Computed values

D88 pentatitanium trisilicide, cadmium-on-titanium substitution (15-fold site), 1 out of 20 by r²SCAN → density of electronic states g(E) within roughly 0.4 eV on either side of the Fermi level 0.637 states/eV per atom
PdPt₃Ca₂Si₄ [C222, no. 21], neutral platinum-site vacancy (5-fold site), 30-atom supercell by r²SCAN → mean radial displacement of the defect's first coordination shell (positive outward) -0.161 Å, largest host-atom relaxation distance 0.262 Å
Sn₂AuSb [R3̄m, no. 166], (101̄0)-oriented surface, 7.3 Å thick by r²SCAN (remark: doubtful) → density of electronic states g(E) within roughly 0.2 eV on either side of the Fermi level 0.290 states/eV per atom
CoNbHfSi₂ [C2/m, no. 12] by r²SCAN+rVV10 → density of electronic states g(E) within roughly 0.2 eV on either side of the Fermi level 0.532 states/eV per atom
titanium aluminium carbide 312 MAX phase, chlorine-on-carbon substitution, 1 out of 16 by DFT-LDA → density of electronic states g(E) within roughly 0.4 eV on either side of the Fermi level 0.380 states/eV per atom
ZrHf₂Se₆, neutral selenium-site vacancy (next to 2 Hf and 1 Zr) in a sheet, 27-atom supercell by r²SCAN → WF 4.78 eV
Zn₂Mg₃SSe₄ [C2, no. 5] by GGA-PBEsol → polycrystalline longitudinal sound velocity 4.641 km s⁻¹, isotropic aggregate V_S 2.269 km s⁻¹, Debye temperature from elastic wave velocities 263.5 K
AlZr₄C₂Sb [P6̄m2, no. 187], neutral carbon-site vacancy, vs. pure elements, 32 atoms/cell by GGA-PBEsol → formation enthalpy 2.95 eV
BaAgBiTe3 [P21/m] by GGA-PBEsol → hole effective mass (harmonic mean over directions) 0.884 mₑ, G_VRH 17.45 GPa, Young's modulus (Voigt–Reuss–Hill average) 44.41 GPa, Poisson's ratio ν_H in the Hill approximation 0.272, polycrystalline longitudinal sound velocity 2.830 km s⁻¹
Ir₂HfSc, thin film exposing the (100) face, approximately 9 Å thick, {110} in cubic notation by DFT-LDA → density of electronic states g(E) within roughly 0.2 eV on either side of the Fermi level 0.594 states/eV per atom
PbSrTeO₆ [P312, no. 149], neutral lead self-interstitial, vs. pure elements, 27 atoms/cell by r²SCAN → formation enthalpy 0.44 eV
ReLaK₂N₄ [I4̄, no. 82], (100)-oriented surface, 9.1 Å thick by r²SCAN+SOC → IP 4.41 eV
InCu₂Hf [Fm3̄m, no. 225], (110)-oriented surface, 8.9 Å thick by HSE (remark: doubtful: it includes the strain energy of another functional's geometry) → surface energy σ 1.57 J/m2
GaIn₃Se₄ [P6̄m2, no. 187], phosphorus-on-selenium substitution (site 1 of 4), 1 out of 24 by HSE06+D3(BJ) → computed widest gap in the density of states around E_F 0.602 eV, computed HOMO-LUMO gap 0.000 eV, maximum local spin moment 0.276 μB
CaMgSc4O8 [R3m], Zr substituting for Sc (4-fold site), 1 in 16 by HSE → computed widest gap in the density of states around E_F 5.500 eV, computed HOMO-LUMO gap 0.000 eV
Au3Sn2Sb2 [C2/m], Pd substituting for Au (7-fold site), 1 in 12 by PET-OMAD-S (machine-learned potential) → ΔE_sub -0.65 eV
SnZn₂Mg₃ [P4/mmm, no. 123], (110)-oriented surface, 9.4 Å thick by BEEF-vdW → computed electronic band gap 0.00 eV
Al₄CuRh₅ [P4/mmm, no. 123], (110)-oriented surface, 4.2 Å thick by r²SCAN → WF 4.83 eV
LiRbBr₂ [Immm, no. 71] by vdW-DF3-opt2 → computed minimum direct energy gap 4.055 eV
SnIn₂Au₃ [P2₁/m, no. 11] by MS-B86bl → density of electronic states g(E) within roughly 0.4 eV on either side of the Fermi level 0.315 states/eV per atom
CuC₄N₂H₄Cl₂ [C2/m, no. 12], 2D form, number of layers: 1 by PBEsol+DMFT → maximum PM-phase persistent d-shell moment 0.757 μB, largest instantaneous d-shell moment m_inst 0.886 μB
Pd5Au2Te [I4/mmm] by GGA-PBEsol → ΔE_f -0.17 eV/atom
ZnCrSF₅ [P1, no. 1], neutral interstitial oxygen atom, 32-atom supercell by HISS → computed widest gap in the density of states around E_F 2.736 eV, computed HOMO-LUMO gap 2.736 eV, net spin magnetisation per cell 12 μB, maximum local spin moment 2.581 μB
YbRh2 [Fd-3m], neutral Yb vacancy, 24-atom cell by HSEsol (remark: doubtful) → net spin magnetisation per cell 3.99 μB
SnGaTe [R3̄m, no. 166], 2D form, 2L by HSE06+D3(BJ) → WF 4.52 eV
Cu₆Au₅Pt [Immm, no. 71], (001)-oriented surface, 17.7 Å thick by HSE03 → WF 4.72 eV
Cu₂La₂O₅ [Pbam, no. 55], zirconium-on-copper substitution, 1 out of 8 by r²SCAN → cell parameter a 5.578 Å, lattice constant b 10.47 Å, cell parameter along the c axis 3.980 Å, average distance from the impurity site to the 4 nearest atoms 2.049 Å, per-atom volume change ΔV/V_0 4.509 %
ZnCrTi₂ [P4/mmm, no. 123], (110)-oriented surface, 8.7 Å thick by r²SCAN+rVV10 → WF 4.59 eV
HfCu₂Se₂Te [C2/m, no. 12] by GGA-PBEsol → volume 22.2 Å3/atom
Nb₂Ta₃C₂N₃ [P3m1, no. 156], neutral nitrogen-site vacancy (next to 6 Ta), vs. pure elements, 40 atoms/cell by HSE (remark: doubtful: it includes the strain energy of another functional's geometry) → formation enthalpy 3.47 eV
Bi₃Mg₂Sr₄P [Cm, no. 8] by DFT-LDA → hole effective mass (harmonic mean over directions) 0.329 mₑ
TaAu2Cu [P4/mmm], (110) surface, 8.2 Å film by HSE (remark: doubtful: it includes the strain energy of another functional's geometry) → surface energy σ 1.65 J/m2